Simulation summary

[DFT (LDA)] HfTaS2Se2 [Cm] (remark: doubtful: it includes the strain energy of another functional's geometry): formation energy = -1.22 eV/atom
[DFT (r2SCAN)] Mg2CdZnSe4 [#156]: formation energy = -1.12 eV/atom
[DFT (r2SCAN)] Sc2Te3 [R-3]: formation energy = -1.46 eV/atom
[r2SCAN+D3(BJ)] SrYCuS3 [#11] (remark: doubtful: it includes the strain energy of another functional's geometry): formation energy = -2.02 eV/atom